Calculated properties

C15H13ClO5 (P-1); r2SCAN+rVV10; m$_{e}$* (DOS): 9.8 mₑ; effective density of states for electrons at T = 300 K: 7.7e+20 cm⁻³; spacing of the two lowest CBs: 0.01 eV; valence-band hole effective mass: 31 mₑ; hole density-of-states effective mass: 11 mₑ; N$_{v}$ at 300 K: 8.7e+20 cm⁻³
Ti-W-Bi compound Ti$_{4}$WBi$_{2}$ (I4/mcm, #140); DFT (r2SCAN); Ti 3d PDOS per atom integrated over occupied states: 2.9; Ti 3d-band center vs. E$_{F}$ (occupied states): -1.48 eV; W 5d PDOS per atom integrated over occupied states: 5.1; W 5d-band center vs. E$_{F}$ (occupied states): -2.42 eV; Bi 6s PDOS per atom integrated over occupied states: 1.7; Bi 6s-band center vs. E$_{F}$ (occupied states): -11.15 eV